[scalar-relativistic LDA] isolated neutral Br–Y diatomic system, lowest unrestricted SCF solution located (remark: unlike r2SCAN's): net number of unpaired spins (1 Å apart) = 0.00, net number of unpaired spins (1.2 Å apart) = 2, net number of unpaired spins (1.4 Å apart) = 0.00
[optB88-vdW on rev-vdW-DF2 geometries] bare Cu(100), ordered monolayer of the phosphonic acid C4H11O3P (R-PO(OH)2 → RPO3H* + ½ H2, R = butyl) (remark: not checked against measurements; a small difference, which magnifies errors; at one density or more, a proton has passed between the heads, so the equation gives their average form): reaction energy per added molecule (on going from 4.51 to 5.26 per nm², negative if favourable) = -2.1 eV
[PBEsol ΔSCF on r2SCAN geometries] amorphous Al2O3 layer between (001)-oriented TaN electrodes with an additional 4.8 oxygen atoms per square nanometre, O atom (bonded to 2 Al at 1.72 to 1.74 Å with an angle of 123°; 4.3 Å into the amorphous Al2O3 from the electrode's outer plane) in a stack (remark: atoms' shifts narrowly missed their lab check; one small model of the interface; the stack has a lower, rebuilt form; the oxide's binding energies are probably too high): core-level O 1s binding energy (from the Fermi level, calibrated to one measured line) = 530.93 eV
[r2SCAN+rVV10] polar orthorhombic HfO2 (space group 29) with cation-site Ba at 3.12% and compensating O vacancies on 1.56% of the O sublattice, (111) layer biaxially strained by 0%, one Hf31BaO63 quasirandom cell, no configurational averaging (remark: not checked against measurements): lattice constant a = 5.253 Å, lattice constant b = 5.020 Å, lattice constant c = 5.066 Å